hydroxylated (0001) slab of wurtzite ZnO (bridging OH: 5.6 nm⁻²), surface Zn atom (bonded to 4 O; 1.2 Å below the adsorbate-free surface's top heavy atom) beside intact adsorbed pyridine, adsorbed at a surface density of 0.92 × 10¹⁴ per cm²
functional: PBEsol ΔSCF on r²SCAN+rVV10 geometries
remark: the slab has an unscreened polarization field; the slab's own field lowers the top's lines by roughly 0.2 eV against the substrate's; a bond of the surface opens
XPS chemical shift of Zn 2p3/2 from the substrate component: 0.31 eV